Computed values

Formula & Space group & Functional & Remark & Result \\
\hline
rhombohedral Cd$_{2}$HgMg$_{2}$S$_{5}$ & R3m, rhombohedral & PBEsol & - & hole mass (harmonic mean over directions) 0.379 m_e \\
monoclinic Mg$_{4}$ZrSnO$_{8}$ & P2/m, monoclinic & r2SCAN & doubtful & hole mass (harmonic mean over directions) 2.546 m_e \\
orthorhombic K$_{2}$TeS$_{2}$ & Cmc2$_{1}$, orthorhombic & PBEsol & - & hole mass (harmonic mean over directions) 0.488 m_e; shear modulus (Hill average) 12.50 GPa; Young's modulus (Hill average) 31.46 GPa; Poisson's ratio (Hill average) 0.259; longitudinal speed of sound in a polycrystal 3.457 km/s \\
monoclinic Hf$_{2}$HgI$_{2}$Br$_{2}$ & C2/m, monoclinic & PBEsol & doubtful & hole mass (harmonic mean over directions) 0.888 m_e \\
trigonal Mg$_{3}$Cd$_{2}$HgS$_{6}$ & P3m1, trigonal & LDA & - & hole mass (harmonic mean over directions) 0.367 m_e \\
orthorhombic IrAlS & Pmn2$_{1}$, orthorhombic & AM05 & - & hole mass (harmonic mean over directions) 0.440 m_e \\
trigonal Lu$_{2}$O$_{2}$Te & P-3m1, trigonal & r2SCAN & - & hole mass (harmonic mean over directions) 0.362 m_e \\
tetragonal HgCdZn$_{2}$Te$_{4}$ & P-4m2, tetragonal & r2SCAN & - & hole mass (harmonic mean over directions) 0.166 m_e \\
Ga3AlBSb5 & Imm2 & TASK & - & hole mass (harmonic mean over directions) 0.106 m_e \\
trigonal HfZrTiSe$_{6}$ & P312, trigonal & r²SCAN+rVV10 & - & hole mass (harmonic mean over directions) 0.224 m_e; highest zone-centre vibration of the computed cell 259.6 cm⁻¹; energy of mixing from HfTi2Se6 and HfZr2Se6 in the P-31m structure 7.787 meV/atom \\
tetragonal Be$_{2}$CdHgS$_{4}$ & I-4, tetragonal & GLLB-SC & - & hole mass (harmonic mean over directions) 0.663 m_e \\
cubic RbVCl$_{6}$ & F-43m, cubic & r2SCAN & doubtful & hole mass (harmonic mean over directions) 1.798 m_e \\
tetragonal MgZn$_{2}$SSe$_{2}$ & I-4m2, tetragonal & GLLB-SC & - & hole mass (harmonic mean over directions) 0.427 m_e \\
rhombohedral CsKBr$_{2}$ & R-3m, rhombohedral & TASK & - & hole mass (harmonic mean over directions) 2.149 m_e \\
MgCd2Hg2Se5 & Imm2 & r2SCAN & - & hole mass (harmonic mean over directions) 0.198 m_e \\
trigonal CsCdTlCl$_{6}$ & P312, trigonal & optB88-vdW & doubtful & hole mass (harmonic mean over directions) 4.098 m_e \\
monoclinic Na$_{2}$PbGeSe$_{4}$ & Cm, monoclinic & BLYP & - & hole mass (harmonic mean over directions) 0.794 m_e \\
orthorhombic In$_{2}$Ga$_{3}$P$_{3}$Se$_{3}$ & Pmm2, orthorhombic & SCAN+rVV10 & - & hole mass (harmonic mean over directions) 0.522 m_e \\
orthorhombic Rb$_{3}$AuI$_{4}$ & Cmmm, orthorhombic & r2SCAN & - & hole mass (harmonic mean over directions) 1.319 m_e \\
trigonal BaHfAs$_{2}$O$_{8}$ & P-3, trigonal & rMS-RPBEl & - & hole mass (harmonic mean over directions) 2.085 m_e \\
trigonal MgGeSnS$_{3}$ & P3m1, trigonal & EV93 & - & hole mass (harmonic mean over directions) 0.246 m_e \\
trigonal HgZn$_{4}$Te$_{5}$ & P3m1, trigonal & LDA & - & hole mass (harmonic mean over directions) 0.201 m_e \\
tetragonal KC$_{2}$S$_{2}$ & I4/mmm, tetragonal & MS0 & - & hole mass (harmonic mean over directions) 1.183 m_e \\
monoclinic SrCa$_{2}$Cd$_{3}$O$_{6}$ & C2/m, monoclinic & r2SCAN & doubtful & hole mass (harmonic mean over directions) 1.008 m_e \\